compound	case	method	remark	result
amorphous multicomponent oxide with In, Ga and Zn cations in a mole ratio of 5:1:6	Zn atom (bonded to 5 O; 3.26 Å from the defect) at interstitial H (charge +1; as a hydroxyl; nearest metals In at 2.6 Å, In at 2.6 Å, Zn at 2.7 Å, Zn at 2.7 Å and In at 3.0 Å)	r2SCAN meta-GGA	such values missed their lab check; a learned potential made the glass; the sign means little, as η is near 1	quadrupole coupling C_Q of ⁶⁷Zn -14.6 MHz; field-gradient asymmetry η 0.93
Ga-Zn-O in the amorphous phase (Ga:Zn at. ratio 1:5)	Zn atom (bonded to 4 O at 1.90 to 2.02 Å), defect-free, quenched sample 6	r2SCAN with semicore states	such values missed their lab check; a learned potential made the glass	quadrupole coupling C_Q of ⁶⁷Zn 18.9 MHz
amorphous In-Zn oxide (In:Zn = 1:2)	Zn atom (bonded to 4 O; 3.13 Å from the defect) at an O vacancy holding one H (charge +1; as H on metal; the missing O was bonded to 4 Zn; nearest metals Zn at 1.8 Å, Zn at 1.8 Å, Zn at 2.0 Å, Zn at 2.4 Å and Zn at 3.1 Å)	r2SCAN meta-GGA	such values missed their lab check; a learned potential made the glass	quadrupole coupling C_Q of ⁶⁷Zn 14.7 MHz; field-gradient asymmetry η 0.84
amorphous multicomponent oxide with In, Ga and Zn cations in a mole ratio of 3:2:1	Zn atom (with a share of the trapped electrons; neighbours O at 1.96, 2.01 and 2.15 Å; nearest metal Ga at 2.70 Å; 2.2 Å from the defect) at interstitial H (charge -1; as a hydroxyl; nearest metals Zn at 2.2 Å, Zn at 2.4 Å, Zn at 2.5 Å, In at 3.0 Å and In at 3.1 Å)	HSE06 on r2SCAN geometries	such values missed their lab check; a learned potential made the glass; the structure isn't a minimum in HSE06; it may ionize in a larger cell; metals trap two of the electrons, and in HSE06 such forms are almost never as stable as charge +1	quadrupole coupling C_Q of ⁶⁷Zn 23.2 MHz; field-gradient asymmetry η 0.36
amorphous multicomponent oxide with In, Ga and Zn cations in a mole ratio of 1:3:6	Zn atom (bonded to 4 O; to 3 O without the defect; 3.88 Å from the defect) at an O vacancy with one H 2.9 Å away (charge -1; as H on metal; the missing O was bonded to 1 Ga and 2 Zn; the metals nearest to the vacant site are Ga at 1.5 Å, Zn at 1.7 Å, Zn at 1.8 Å, Zn at 2.7 Å and Ga at 3.3 Å)	HSE06 on r2SCAN geometries	such values missed their lab check; a learned potential made the glass; metals trap two of the electrons, and in HSE06 such forms are almost never as stable as charge +1	quadrupole coupling C_Q of ⁶⁷Zn 27.9 MHz
In-Zn-O in the amorphous phase (In:Zn at. ratio 1:3)	Zn atom (bonded to 3 O; to 4 O without the defect; 1.48 Å from the defect) at an O vacancy with one H 3.9 Å away (charge -1; as H on metal; the missing O was bonded to 1 In and 3 Zn; the metals nearest to the vacant site are Zn at 1.5 Å, Zn at 1.7 Å, Zn at 1.8 Å, Zn at 2.6 Å and Zn at 2.9 Å)	LAK on r2SCAN geometries	such values missed their lab check; a learned potential made the glass; metals trap two of the electrons, and in HSE06 such forms are almost never as stable as charge +1	quadrupole coupling C_Q of ⁶⁷Zn 14.5 MHz
amorphous multicomponent oxide with In, Ga and Zn cations in a mole ratio of 3:1:1	Zn atom (bonded to 4 O; 3.61 Å from the defect) (the higher in coupling of 2 such) at an O vacancy holding two H (charge +2; as one H on metal and a hydroxyl; the missing O was bonded to 3 In and 1 Zn; nearest metals In at 2.1 Å, In at 2.2 Å, Zn at 2.7 Å, In at 2.7 Å and Zn at 2.9 Å)	LAK on r2SCAN geometries	such values missed their lab check; a learned potential made the glass	quadrupole coupling C_Q of ⁶⁷Zn 14.4 MHz
amorphous multicomponent oxide with In, Ga and Zn cations in a mole ratio of 1:2:1	Zn atom (bonded to 4 O at 1.89 to 2.00 Å), defect-free, quenched sample 7	r2SCAN with semicore states	such values missed their lab check; a learned potential made the glass	quadrupole coupling C_Q of ⁶⁷Zn 40.2 MHz